First-principles data

diamond-cubic germanium, nearest-neighbor In<sub>Ge</sub>–Al<sub>Ge</sub> pair, spin magnetic moments of 1 and 0 μB in charge states -1 and -2, respectively by r2SCAN meta-GGA (remark: the pair isn't bound at some charges; from an extrapolated curve; such barriers missed their lab check, and real ones can be far lower) → classical h⁺ capture barrier (CCD curve crossing, q<sub>initial</sub> = -2) 0.50 eV
the first transition state in the aqueous cleavage of the Si-N bond of Si(CH3)(NH2)2-NHSiH3 (a cluster model of SiCN) by HF with HCl, 3 further explicit waters, etchant at 1 mol/L, its parts already together, associative path; at this point: Si-F forms by ωB97M-V/SMD//B3LYP-D4 → Wiberg bond index (WBI) for the Si-N bond to the departing group 0.92, IAO charge on the central Si atom 1.70 e, net atomic charge of the leaving N from IAO population analysis -1.17 e, Wiberg bond order of the Si–F bond being formed 0.07
reaction of SnCl<sub>2</sub> with HBr to form SnBrCl and HCl in the gas phase by r2SCAN-D4//ωB97X-D3(BJ) → Δ<sub>r</sub>H(298 K) -11.2 kJ/mol
4H-SiC(0001), with one H on each top Si atom, etch step (*C)3Si• + PF5(g) → (*C)3SiF + PF4(g) (the dangling bond taking F from PF5), 0.98 nm² cell by transition-state theory on HSE06-D3(BJ)//r2SCAN+rVV10 with a ωB97M-V cluster correction (remark: r2SCAN+rVV10 missed its lab check on barriers; on the hexagonally stacked one of this polytype's two terraces; semilocal DFT tends to lower or remove radicals' barriers) → decadic logarithm of the barrier-crossing frequency per vacant site in s⁻¹ from the gas at 1 Torr and 25 °C -10.2, decadic logarithm of the barrier-crossing frequency per vacant site in s⁻¹ from the gas at 1 Torr and 250 °C -4.7, decadic logarithm of the barrier-crossing frequency per vacant site in s⁻¹ from the gas at 1 Torr and 600 °C -1.5, log10 of the rate constant in s⁻¹ for passage from the adsorbed state through the TS at 25 °C -2.7, log10 of the rate constant in s⁻¹ for passage from the adsorbed state through the TS at 250 °C 3.9
luzonite Ga3AlAs4 (P-43m), Nb on Al's site, an ordered alloy by HSE06 hybrid DFT → highest stable charge q 1 e, lowest stable charge state 0.00 e
Si(111), with one CH3 on each top Si atom, C atom (in CF2; bonded to 2 F, and to C and Si of the surface) of reacted CF2 (turned into C2H3F2 (with CH3 from the slab, on Si)), coverage 0.87 per nm² by r2SCAN ΔSCF on r2SCAN+rVV10 geometries (remark: other products may be lower) → binding energy E<sub>b</sub> of the carbon 1s level with respect to the vacuum level of the surface without adsorbates (calibrated to one measured line) 292.49 eV
TiSi<sub>2</sub>O<sub>6</sub> in non-crystalline form, one Kr atom, at the minimum-energy site of one simulation cell, centre 2.73 Å from the closest atom of the guest-free glass, closest contact Kr···O = 2.98 Å by r2SCAN on r2SCAN+rVV10 geometries (remark: not checked against measurements; a learned potential made the glass; bonds of the glass change; counted from a lower form of the glass) → dissolution energy (referenced to the free gas, negative if favorable) 0.43 eV
bare Co(0001) slab, C atom (bonded to 3 H and N; one of 2 alike) of intact adsorbed HNMe2, θ = 1.19 nm⁻² by r2SCAN on r2SCAN+rVV10 geometries → Bader effective charge of carbon in the ground state 0.28 e, Bader atomic charge q(C) in the core-hole final state, hole charge counted -0.82 e, gain in QTAIM electron population of the adsorbate due to the core hole (exaggerates the charge transfer) 0.37
HfO<sub>2</sub>:(La,Nb) in the polar Pca2₁ phase, on 6.25% and 6.25% of cation sites respectively, ε = 0% (biaxial), (001) film, Hf<sub>28</sub>La<sub>2</sub>Nb<sub>2</sub>O<sub>64</sub> SQS supercell, uniform P reversal, spacer and polar layers trading places by r2SCAN+rVV10 → mean anion displacement relative to the cations 0.561 Å, effective anion charge averaged over the switching path -1.96 e
amorphous In-Ga-Zn-O (In:Ga:Zn = 5:1:6), O atom (bonded to 1 In and 3 Zn at 1.91 to 2.06 Å), melt-quench model no. 5, without defects by HSE06 on r2SCAN geometries (remark: such values missed their lab check; a learned potential made the glass) → nuclear quadrupole coupling constant C_Q of ¹⁷O -2.30 MHz
reconstruction of the clean β-phase Ga<sub>2</sub>O<sub>3</sub> (010) face, with 7.3 O removed per nm² and 2 F put in place of each, removal of one surface atom as GaF3(g), lateral cell area of 1.37 nm² by rev-vdW-DF2//r2SCAN+rVV10 (remark: not checked against measurements; a rebuilt layer, which a real surface needn't reach; an upper bound) → E<sub>rem</sub>, lowest value among the sites found, any ligands sourced from the surface 3.16 eV
Σ13 (431)[-111] symmetric tilt grain boundary in bcc Mo, strained perpendicular to the boundary plane at 0 K, in-plane lattice constants frozen, 40-site cell, smallest lateral dimension 2.7 Å, interboundary distance 13 Å, ENCUT 450 eV, strain from the clean-bicrystal length by r2SCAN meta-GGA (remark: not fully relaxed) → radius of the largest empty sphere between nuclei at 15% strain 2.6 Å, maximum relative lateral slip of neighbor atoms at 15% strain 0.2 Å